Crystal & Symmetry & System & Functional & Remark & Result \\
\hline
AlB4As5 & R3m & (11-20) surface, 3.5 Å film & DFT-PBEsol & - & electron affinity (EA) 4.2 eV \\
GaTaC$_2$ & R3m, #160 & - & DFT-PBE & - & average volume per atom 14 A^3/atom \\
Ti$_2$CN & P-3m1, #164 & - & DFT-PBE & - & density of states N(E) averaged over approximately E$_F$ ± 0.2 eV 0.425 states/eV per atom; Fermi velocity averaged over the Fermi surface 3.738 10⁵ m/s \\
Mo2S2SeTe & Pm & sheet, 1 layer & HSE06@PBE & doubtful & electron affinity (EA) 3.1 eV \\